First-principles data

compound, symmetry, system, expt., method, remark, result
Ag2CdSnSe4, Pm, "Cd_Sn[0], 32-atom simulation cell, with respect to the elemental phases", -, r²SCAN, -, defect formation energy 0.09 eV
tetragonal antiperovskite Cr3NAs, -, -, -, r²SCAN, doubtful, energy of formation -0.22 eV per atom
CrFe2Pt9, P4/mmm, "Cr_Fe[0], 48-atom simulation cell, with respect to the elemental phases", -, PBEsol, not the ground state, defect formation energy -0.18 eV
In2BNP2, P3m1, "Si_B, site fraction 1/4", -, PET-OMat-S (machine-learned potential), -, substitution energy -0.63 eV
LuLaO2, R-3m, "(11-20) surface, 8.4 Å film", -, r²SCAN, -, work function 3.01 eV
SnSiGe2, C222, "Pb_Si (site 2 of 2), x_Pb = 8.33%", -, PBEsol, -, calculated gap between filled and empty levels 0.140 eV
MnRh2Al3(110) surface, P4/mmm, slab thickness = 8.3 Å, -, PBEsol, -, mean distance to the nearest neighbour 2.516 Å; distance between the film's outermost nuclei 6.494 Å; shortest distance between two atoms 2.498 Å
MnAl(101) surface, P4/mmm, slab thickness = 12.8 Å, -, r²SCAN, -, density of states within about 0.2 eV of the Fermi level 0.571 states/eV per atom; spin polarisation near the Fermi level -39.29 %; largest spin moment on one atom 3.365 μB
ilmenite-type CuVO3, R-3, "Y_V, site fraction 1/8", -, r²SCAN, -, substitution energy -1.11 eV
Zr2Sn(100) surface, Pnma, slab thickness = 5.9 Å, -, PBEsol, -, surface energy 1.66 J/m²
CdMgO2, P1, -, -, HSEsol, -, calculated band gap 2.33 eV
NiV2S4, C2/m, -, -, r²SCAN, -, lattice constant a 12.15 Å; lattice constant b 3.232 Å; lattice constant c 5.839 Å; density 4.654 g/cm³; mean distance to the nearest neighbour 2.316 Å; β of the conventional cell 116.0 °
Ba2AlTaO6, R-3m, -, -, r²SCAN, -, lattice constant a 5.757 Å; lattice constant c 28.12 Å
L12 TiIr3, Pm-3m, "In_Ir, site fraction 1/24", -, sX-LDA, -, density of states within about 0.4 eV of the Fermi level 0.485 states/eV per atom
Co4Pd(11-20) surface, R-3m, slab thickness = 5.1 Å, -, HSE06, -, work function 4.34 eV
Y3PtPd2In3(10-10) surface, P-62m, slab thickness = 13.1 Å, -, HSE12s, -, work function 3.44 eV
Pd3Bi2MnO8, P-1, -, -, HSE12s, -, largest spin moment on one atom 2.973 μB
In7AlSb8, P1, "V_Sb[0] (site 4 of 8), simulation box of 32 atoms", -, optB86b-vdW, -, calculated gap between filled and empty levels 0.000 eV
Nb5Te, Cmmm, -, -, MN15-L, -, density of states within about 0.4 eV of the Fermi level 0.745 states/eV per atom
GaAlPSb, P-4m2, "P_Ga[0], simulation box of 32 atoms", -, r²SCAN, -, net spin moment of the cell 0.000 μB; largest spin moment on one atom 0.000 μB
MgTiO3, P-1, -, MgTiO3 (R-3): band gap 3.7 eV (298 K), HSE06, -, calculated widest gap near the Fermi level 5.265 eV; calculated gap between filled and empty levels 5.265 eV
Au8In, C2/m, "H_i[0], simulation box of 27 atoms", -, PBEsol, -, density of states within about 0.4 eV of the Fermi level 0.291 states/eV per atom
GaAl6BN8, F-43m, "neutral B-on-N antisite (next to 1 B), 32-atom cell", -, PBEsol+SOC, -, "net spin moment of the cell 1.999 μB; largest spin moment on one atom 0.571 μB; largest orbital moment on one atom, in size 0.000 μB"
CrFe2Al, P4/mmm, "Al_Cr[0], 32-atom simulation cell, with respect to the elemental phases", -, PET-OMat-S (machine-learned potential), -, defect formation energy -1.15 eV
Ca4IrPt(001) surface, C2/c, slab thickness = 5.2 Å, -, r²SCAN, -, work function 2.44 eV
Sc3As2S(10-10) surface, P-3m1, slab thickness = 16.3 Å, -, r2SCAN+D3(BJ), -, surface energy 2.22 J/m²
Lu2Te3(11-20) surface, R-3, slab thickness = 3.7 Å, -, r²SCAN, -, ionization potential 5.15 eV
Y2CuGa(110) surface, P4/mmm, slab thickness = 4.9 Å, -, PBEsol, -, work function 3.27 eV
MgSc3Ru2, P4/mmm, "(110) surface, 9.1 Å film", -, PBEsol, -, work function 3.92 eV
Mg2NiAg, P4/mmm, -, -, optB88-vdW, -, density of states within about 0.4 eV of the Fermi level 0.410 states/eV per atom
Hf4BC3, Pm-3m, "F substituting for B, 1 in 4", -, PBEsol, -, substitution energy -3.81 eV
TiMnO4(100) surface, I-4m2, slab thickness = 5.6 Å, -, HSE06, -, ionization potential 7.40 eV